Task: estimate the PBE0-D3(BJ)//ωB97X-D3(BJ) result for the gas-phase dissociative ionization e⁻ + ZrCpF2 → ZrCpF⁺ + F + 2 e⁻ (remark: not checked against measurements).
Answer: thermodynamic energy threshold E_thr at 0 K 12.59 eV

Q: What does CCSD(T)//ωB97X-D3(BJ) give for the gas-phase dissociative ionization e⁻ + EtOH → CH3CHOH⁺ + H + 2 e⁻ (parent molecule: ethanol)?
A: The thermodynamic energy threshold E_thr at 0 K is 10.74 eV.

Task: estimate the ωB97M-V//ωB97X-D3(BJ) result for the reaction Mg(O2CH)2(g) + e⁻ → Mg(O2CH)⁺(g) + O2CH(g) + 2e⁻ (remark: not checked against measurements).
Answer: thermodynamic energy threshold E_thr at 0 K 12.58 eV

Q: What does ωB97M-V//ωB97X-D3(BJ) give for the gas-phase dissociative electron attachment e⁻ + InCl2(OSiMe3) → InCl(OSiMe3)⁻ + Cl (remark: not checked against measurements)?
A: The thermodynamic energy threshold E_thr at 0 K is 0.54 eV.